Computed values

orthorhombic Y2TiO5 was studied in r²SCAN+rVV10, where its computed minimum direct band gap equals 3.87 eV.
Within r²SCANh, samarium oxymolybdate (space group C2/c, monoclinic) (remark: 4f levels left out) is found to have a computed minimum direct band gap of 3.32 eV and a computed band gap including spin-orbit coupling of 3.29 eV.
SrAg3GaSe4 (space group Pca2_1, orthorhombic) was studied in r²SCAN, where its computed minimum direct band gap equals 1.38 eV.
Be2BCN (space group Pmmn, orthorhombic) was studied in HSE, where its computed minimum direct band gap equals 2.40 eV.
Nb2O3I4 (space group C2/c) was studied in r²SCAN+D4, where its computed minimum direct band gap equals 0.86 eV.
Ba2Zn4Mn2As2Te5 (space group I-4m2, tetragonal) was studied in HSE, where its computed minimum direct band gap equals 0.80 eV and its computed band gap including spin-orbit coupling equals 0.67 eV.
barium tetrafluoroborate (space group Fddd, orthorhombic) was studied in HSE, where its computed minimum direct band gap equals 10.29 eV.
Within HSE, BaTcO3 (space group P63/mmc) is found to have a computed minimum direct band gap of 3.12 eV, a density ρ of 6.80 g/cm^3 and a ΔE vs. competing phases of 10 meV per atom.
MnCrF7 (space group C2, monoclinic) was studied in r²SCAN+U+rVV10, where its computed minimum direct band gap equals 1.85 eV.
CaMg2Ga2N4 (space group Cm, monoclinic) was studied in HSE, where its computed minimum direct band gap equals 2.87 eV.
BiSbS3 (space group R3m) was studied in HSE, where its computed minimum direct band gap equals 1.04 eV.
AlHfVO6 (space group Pna21) was studied in r²SCAN, where its computed minimum direct band gap equals 2.51 eV.
FeIn2Ga2O6N (space group P6_3mc, hexagonal) was studied in r²SCAN+U, where its computed minimum direct band gap equals 1.56 eV.
Within r²SCAN+rVV10, MoTcBr7 (space group C2/m, monoclinic) is found to have a computed minimum direct band gap of 0.34 eV.
Within r²SCAN+U, Au2ZrTiO5 (space group Cm) is found to have a computed minimum direct band gap of 1.82 eV.
Within HSE, Cs2Mn6GeS5 (space group Fmm2, orthorhombic) is found to have a computed minimum direct band gap of 2.01 eV, a density ρ of 3.37 g/cm^3 and a ΔE vs. competing phases of 93 meV per atom.
CaB2TeO6 (space group Pna2_1, orthorhombic) was studied in r²SCAN, where its computed minimum direct band gap equals 4.02 eV.
BaFeTaO5 (space group P-1, triclinic) was studied in r²SCAN+U, where its computed minimum direct band gap equals 2.43 eV.
double perovskite barium lutetium tantalate (treated as non-magnetic) was studied in HSE, where its computed minimum direct band gap equals 5.07 eV and its density ρ equals 8.19 g/cm^3.
SO2 (space group Aea2) was studied in r²SCAN+rVV10, where its computed minimum direct band gap equals 3.57 eV.
Within HSE, AcFeO3 (space group Imma, orthorhombic) is found to have a computed minimum direct band gap of 3.75 eV.
MnInO(AsO4) (space group P2_1/c, monoclinic) was studied in r²SCAN+U+rVV10, where its computed minimum direct band gap equals 1.29 eV.
Within r²SCAN, BiCrGeO5 (space group Pbam) is found to have a computed minimum direct band gap of 1.57 eV.
Within r²SCAN, Mg2TaO4 (space group Cm) is found to have a computed minimum direct band gap of 1.25 eV.
Within r²SCAN, Zn2HfO4 (space group Cc, monoclinic) is found to have a computed minimum direct band gap of 1.69 eV.
Within r²SCAN+rVV10, Cd2BeTe3 (space group C2, monoclinic) is found to have a computed minimum direct band gap of 1.88 eV.
LiMnRhO4 (space group P4_122, tetragonal) was studied in HSE, where its computed minimum direct band gap equals 2.72 eV, its density ρ equals 5.36 g/cm^3 and its ΔE vs. competing phases equals -40 meV per atom.
Within HSE, SbB2O3F3 (space group Cm, monoclinic) is found to have a computed minimum direct band gap of 5.73 eV.
Within r²SCANh, Cs3In5Si4O14 (space group P-6m2, hexagonal) is found to have a computed minimum direct band gap of 3.20 eV, a density ρ of 5.46 g/cm^3 and a ΔE vs. competing phases of 172 meV per atom.
Within r²SCAN+U, Cu2VO3 (space group P-1, triclinic) is found to have a computed minimum direct band gap of 0.55 eV.
wurtzite Ge0.5Si0.5 was studied in HSE, where its computed minimum direct band gap equals 1.12 eV and its computed band gap including spin-orbit coupling equals 0.89 eV. In the lab, Ge0.5Si0.5 (alloy, amorphous) shows an optical gap of 1.45 eV (film, hydrogenated a-Si,Ge:H, about 50 at.% Ge, glow discharge, Tauc plot).
Within r²SCAN+U, NiAu2ZrO4 (space group C2/c, monoclinic) is found to have a computed minimum direct band gap of 1.80 eV.